Calculated properties

(101)-oriented alpha-cristobalite SiO₂ with 4.9 Q3 Si-OH surface sites per nm², band of the O-H stretch of OH bonded to Si (one mode per cell) at the reacting site after the step O-HfCl3* + H2 → O-HfHCl2* + HCl (earlier: HfCl4 binds at O-H and loses Cl as HCl), 1.6 nm² cell
functional: PBEsol
remark: the product may have lower forms
d_avg of the bonds involved in the stretching mode: 0.990 Å